Computed values

Crystal & Method & Remark & Thermochemical threshold energy at 0 K [eV] \\
\hline
gas-phase dissociative ionization e⁻ + IrCp(NH3) → IrCp⁺ + NH3 + 2 e⁻ & ωB97M-V//ωB97X-D3(BJ) & not checked against measurements & 7.97 \\
e + Ni(O2CH) → Ni+ + O2CH- + e (ion-pair production, gas phase) & B2GP-PLYP-D3(BJ)//ωB97X-D3(BJ) & not checked against measurements & 8.26 \\
gas-phase dissociative electron attachment e⁻ + MoCl(NMe2) → MoCl + NMe2⁻ & CCSD(T)//ωB97X-D3(BJ) & not checked against measurements & 2.65 \\
dipolar dissociation (DD) channel e⁻ + MoSF → F⁻ + [MoS]⁺ + e⁻ (gas phase) & PBE0-D3(BJ)//ωB97X-D3(BJ) & not checked against measurements & 9.70 \\
dissociative attachment of a free electron to FeI2(CO)2 (gas phase, products FeI(CO)2⁻ and I) & r²SCAN-D4//ωB97X-D3(BJ) & not checked against measurements; a ground state's spin is unsure & -0.72 \\
the gas-phase ion-pair formation e⁻ + Ag(PH3) → Ag⁻ + PH3⁺ + e⁻ & PBE0-D3(BJ)//ωB97X-D3(BJ) & not checked against measurements & 8.82 \\
gas-phase dissociative ionization e⁻ + AlMe2(OCH2CF3) → AlMe2⁺ + OCH2CF3 + 2 e⁻ & PBE0-D3(BJ)//ωB97X-D3(BJ) & not checked against measurements & 11.10 \\
gas-phase dissociative electron attachment e⁻ + Ru(allyl)Cl(CO)3 → Ru(allyl)(CO)3 + Cl⁻ & r²SCAN-D4//ωB97X-D3(BJ) & not checked against measurements & -0.15 \\